With r²SCAN+rVV10, we obtain for RuH2Cl6 (space group C2/c, #15) a magnitude of e²qQ/h at the H site of 0.155 MHz and a highest pure quadrupole resonance frequency of hydrogen of 0.117 MHz. With DFT-r2SCAN, we obtain for Ca4GeP (space group P4/mmm) a magnitude of e²qQ/h at the Ge site of 4.71 MHz, a highest pure quadrupole resonance frequency of germanium of 0.785 MHz, an electric field gradient (EFG) V_zz at phosphorus nuclei of -0.27 ×10²¹ V/m² and a P-site field-gradient asymmetry parameter of 0.00. With r²SCAN+rVV10, we obtain for RbGdHgS3 (space group Cmcm, #63) a magnitude of e²qQ/h at the Gd site of 232 MHz and a highest pure quadrupole resonance frequency of gadolinium of 119 MHz. With DFT-r2SCAN, we obtain for Zr3Al2N (space group P4132, #213) a magnitude of e²qQ/h at the Al site of 6.20 MHz, a highest pure quadrupole resonance frequency of aluminum of 1.86 MHz, an electric field gradient (EFG) V_zz at nitrogen nuclei of -0.51 ×10²¹ V/m², a N-site field-gradient asymmetry parameter of 0.00, a magnitude of e²qQ/h at the N site of 0.250 MHz and a highest pure quadrupole resonance frequency of nitrogen of 0.188 MHz. Calculations on CsMnP (space group P4/nmm, #129) with r²SCAN+rVV10 yield a magnitude of e²qQ/h at the Mn site of 24.7 MHz, a highest pure quadrupole resonance frequency of manganese of 7.42 MHz, an electric field gradient (EFG) V_zz at phosphorus nuclei of -0.21 ×10²¹ V/m² and a P-site field-gradient asymmetry parameter of 0.00. Calculations on Ta2Co3Ge (space group P63/mmc, #194) with DFT-r2SCAN yield a magnitude of e²qQ/h at the Co site of 13.9 MHz, a highest pure quadrupole resonance frequency of cobalt of 2.87 MHz, an electric field gradient (EFG) V_zz at germanium nuclei of -4.65 ×10²¹ V/m², a Ge-site field-gradient asymmetry parameter of 0.00, a magnitude of e²qQ/h at the Ge site of 22.0 MHz and a highest pure quadrupole resonance frequency of germanium of 3.67 MHz. With DFT-r2SCAN, we obtain for KCrHfS4 (space group Pm) a magnitude of e²qQ/h at the Cr site of 4.57 MHz, a highest pure quadrupole resonance frequency of chromium of 2.49 MHz, an electric field gradient (EFG) V_zz at hafnium nuclei of -3.67 ×10²¹ V/m², a Hf-site field-gradient asymmetry parameter of 0.34, a magnitude of e²qQ/h at the Hf site of 299 MHz and a highest pure quadrupole resonance frequency of hafnium of 63.3 MHz. With r²SCAN+rVV10, we obtain for Sr2GaSnBi (space group Pmmn, #59) a magnitude of e²qQ/h at the Ga site of 43.7 MHz, a highest pure quadrupole resonance frequency of gallium of 22.3 MHz, an electric field gradient (EFG) V_zz at tin nuclei of 9.04 ×10²¹ V/m², a Sn-site field-gradient asymmetry parameter of 0.24, an electric field gradient (EFG) V_zz at bismuth nuclei of 54.9 ×10²¹ V/m² and a Bi-site field-gradient asymmetry parameter of 0.43.